r2SCAN gives epsilon-TaN(101̄0) surface (P6̄2m) (outermost layer a half layer of TaN, subsurface Ta) a mean surface energy γ of 3.30 J m-2 and an isotropic part of the mean tensile surface stress of 1.7 N/m.
r2SCAN predicts that CaBiCr₂O₈(101) surface (I4̄m2) (outermost layer O, subsurface CrO and 2 O and, on the other side, outermost layer O, subsurface Cr, O and 2 O) has a mean surface energy γ of 0.59 J m-2 and an isotropic part of the mean tensile surface stress of -0.5 N/m.
r2SCAN gives SrCu₂Ga₅(011) surface (Immm) (outermost layer Sr, subsurface Ga and, on the other side, outermost layer Ga, subsurface Cu) a mean surface energy γ of 1.06 J m-2 and an isotropic part of the mean tensile surface stress of 0.7 N/m.
r2SCAN predicts that MnIr₆Al₅(001) surface (Cmmm) (outermost layer MnAl₂, subsurface 3 Ir and, on the other side, outermost layer 3 Ir, subsurface 3 Al) has a mean surface energy γ of 3.00 J m-2 and an isotropic part of the mean tensile surface stress of 3.3 N/m.
r2SCAN gives the (110) surface of Y4AuAl12 (Im-3m) (ending in 2 Al over Y2Al2 and, on the other side, ending in 2 Al over Y2AuAl2) a mean surface energy γ of 1.29 J m-2 and an isotropic part of the mean tensile surface stress of 0.3 N/m.
r2SCAN predicts that TmNi₄Cd(110) surface (F4̄3m) (outermost layer 2 Ni, subsurface TmNi₂Cd and, on the other side, outermost layer TmNi₂Cd, subsurface 2 Ni) has a mean surface energy γ of 1.99 J m-2 and an isotropic part of the mean tensile surface stress of 1.3 N/m.
r2SCAN+rVV10 gives the (001) surface of SrPd2Bi2 (P21/m) (ending in half a plane of Sr over Bi and, on the other side, ending in half a plane of Sr over Pd) a mean surface energy γ of 1.05 J m-2 and an isotropic part of the mean tensile surface stress of -0.3 N/m.
r2SCAN predicts that the (001) surface of SrPdIn2 (Cmcm) (ending in SrPd over In and, on the other side, ending in In over In) has a mean surface energy γ of 1.00 J m-2 and an isotropic part of the mean tensile surface stress of 0.5 N/m.
r2SCAN predicts that UNiGa(0001) surface (P6̄2m) (outermost layer Ni₂Ga₃, subsurface U₃Ni and, on the other side, outermost layer U₃Ni, subsurface Ni₂Ga₃) has a mean surface energy γ of 1.77 J m-2 and an isotropic part of the mean tensile surface stress of 2.3 N/m.
r2SCAN gives LaNi₂P₂(001) surface (I4/mmm) (outermost layer La, subsurface P and, on the other side, outermost layer P, subsurface 2 Ni) a mean surface energy γ of 1.30 J m-2 and an isotropic part of the mean tensile surface stress of -0.3 N/m.
r2SCAN gives the (01-12) surface of Ba3MgPtO6 (R-3c) (ending in O over BaMg and, on the other side, ending in O over Ba) a mean surface energy γ of 1.14 J m-2, an occupied surface-state energy relative to the VBM of 0.19 eV, a lowest empty surface level below the bottom of the conduction band of 1.94 eV and an isotropic part of the mean tensile surface stress of 0.0 N/m.
r2SCAN predicts that YNiCu₄(101̄1) surface (P6̄m2) (outermost layer YCu₂, subsurface Ni and, on the other side, outermost layer Cu, subsurface Cu and Ni) has a mean surface energy γ of 1.73 J m-2 and an isotropic part of the mean tensile surface stress of 1.5 N/m.
r2SCAN predicts that Sc₅ZrZn₄(100) surface (P4/mmm) (outermost layer Zn (out of ZrZn₄), subsurface 5 Sc and, on the other side, outermost layer ZrZn₃ (out of ZrZn₄), subsurface 5 Sc) has a mean surface energy γ of 1.62 J m-2 and an isotropic part of the mean tensile surface stress of 1.4 N/m.
r2SCAN gives the (01-12) surface of Ti4SnS8 (R-3m) (ending in 2 S over 2 Ti and, on the other side, ending in 2 S over Ti2Sn) a mean surface energy γ of 0.35 J m-2 and an isotropic part of the mean tensile surface stress of 0.4 N/m.
r2SCAN gives the (10-11) surface of SrMgAu2Ga2 (P-3m1) (ending in Mg over Au and, on the other side, ending in Au over Ga) a mean surface energy γ of 0.95 J m-2 and an isotropic part of the mean tensile surface stress of 0.5 N/m.
r2SCAN gives Ba₂ScGaO₅(121) surface (Imma) (outermost layer O, subsurface 2 Ba and, on the other side, outermost layer Sc₂O₃, subsurface O) a mean surface energy γ of 1.11 J m-2, an occupied surface-state energy relative to the VBM of 0.22 eV, a lowest empty surface level below the bottom of the conduction band of 0.38 eV and an isotropic part of the mean tensile surface stress of 0.6 N/m.
r2SCAN predicts that B2 YZn(100) surface (outermost layer Zn, subsurface Y and, on the other side, outermost layer Y, subsurface Zn) has a mean surface energy γ of 1.40 J m-2 and an isotropic part of the mean tensile surface stress of 0.9 N/m.
r2SCAN gives the (10-11) surface of PbNb3S6 (P63/mcm) (ending in S over Nb, S and S and, on the other side, ending in S over Nb, S and Pb) a mean surface energy γ of 1.16 J m-2 and an isotropic part of the mean tensile surface stress of 0.2 N/m.
r2SCAN gives ZrMn₄Al(100) surface (F4̄3m) (outermost layer a half layer of Mn, subsurface Al and, on the other side, outermost layer a half layer of Mn, subsurface Zr) a mean surface energy γ of 1.95 J m-2 and an isotropic part of the mean tensile surface stress of -0.3 N/m.
r2SCAN+rVV10 predicts that MgCdGe₂As₄(101) surface (I4̄) (outermost layer a half layer of As, subsurface Cd and, on the other side, outermost layer a half layer of As, subsurface Mg) has a mean surface energy γ of 0.82 J m-2, a lowest empty surface level below the bottom of the conduction band of 0.45 eV and an isotropic part of the mean tensile surface stress of 2.1 N/m.
r2SCAN gives the (01-12) surface of Co3Sn2S2 (R-3m) (ending in CoSn2 over S and, on the other side, ending in S over 2 Co) a mean surface energy γ of 0.97 J m-2 and an isotropic part of the mean tensile surface stress of 0.3 N/m.
r2SCAN gives SrCa₃Al₈(101̄1) surface (R3m) (outermost layer Ca, subsurface 3 Al, Ca, Al and Ca and, on the other side, outermost layer Al, subsurface Sr) a mean surface energy γ of 0.91 J m-2 and an isotropic part of the mean tensile surface stress of 0.8 N/m.
r2SCAN predicts that the (001) surface of ZrPd2Pt5 (I4/mmm) (ending in Pd over Pd and, on the other side, ending in 2 Pt over ZrPt) has a mean surface energy γ of 1.79 J m-2 and an isotropic part of the mean tensile surface stress of 2.0 N/m.
r2SCAN predicts that Co₂VSn(100) surface (Fm3̄m) (outermost layer 2 Co, subsurface VSn and, on the other side, outermost layer VSn, subsurface 2 Co) has a mean surface energy γ of 2.16 J m-2 and an isotropic part of the mean tensile surface stress of 2.3 N/m.
r2SCAN predicts that SrMg₉Ga₃(010) surface (C2/m) (outermost layer SrMgGa, subsurface 2 Mg and, on the other side, outermost layer 2 Mg, subsurface 2 Mg and 2 Ga) has a mean surface energy γ of 0.79 J m-2 and an isotropic part of the mean tensile surface stress of 1.0 N/m.
r2SCAN predicts that the (01-12) surface of Ca3Ni7B2 (R-3m) (ending in Ni over CaNi and, on the other side, ending in Ca over B) has a mean surface energy γ of 1.69 J m-2 and an isotropic part of the mean tensile surface stress of 1.3 N/m.
r2SCAN+rVV10 predicts that MoTe₂(001) surface (Pmn2₁) (outermost layer Te, subsurface Te and Mo) has a mean surface energy γ of 0.18 J m-2, an E_cleav of 22.7 meV/Å² and an isotropic part of the mean tensile surface stress of 0.3 N/m.
r2SCAN+rVV10 gives the (111) surface of Ag2HgSnTe2Se2 (Fmm2) (ending in half a plane of Te over Hg and, on the other side, ending in half a plane of Te over Ag) a mean surface energy γ of 0.46 J m-2 and an isotropic part of the mean tensile surface stress of 0.3 N/m.
r2SCAN predicts that CaAg₄(101) surface (I4/m) (outermost layer a half layer of Ag, subsurface Ca and, on the other side, outermost layer a half layer of Ag, subsurface Ag and Ag) has a mean surface energy γ of 0.92 J m-2 and an isotropic part of the mean tensile surface stress of 0.8 N/m.
r2SCAN gives the (101) surface of BaCu5AgP2 (P4/mmm) (ending in P over Cu and, on the other side, ending in Cu over Ag) a mean surface energy γ of 0.91 J m-2 and an isotropic part of the mean tensile surface stress of 0.9 N/m.
r2SCAN gives YScAu₆(010) surface (Pmm2) (outermost layer a half layer of Au, subsurface ScAu and, on the other side, outermost layer a half layer of Au, subsurface YAu) a mean surface energy γ of 1.14 J m-2 and an isotropic part of the mean tensile surface stress of 0.9 N/m.
r2SCAN predicts that Ca₂InRhO₆(001) surface (P2₁/c) (outermost layer O, subsurface O, InRh, O, O and O and, on the other side, outermost layer O, subsurface Ca₂O) has a mean surface energy γ of 1.26 J m-2 and an isotropic part of the mean tensile surface stress of 0.6 N/m.